DFT results

crystal, space group, theory, "electrons per atom (filled shells, Bi 6s)", "band centre from the Fermi level (filled shells, Bi 6s) [eV]", "electrons per atom (filled shells, Bi 6p)", "band centre from the Fermi level (filled shells, Bi 6p) [eV]", "electrons per atom (filled shells, Sn 5s)", "band centre from the Fermi level (filled shells, Sn 5s) [eV]"
IrSnBiO6, "P-31c, trigonal", r2SCAN, 1.8, -9.15, 1.2, -4.94, 0.7, -7.27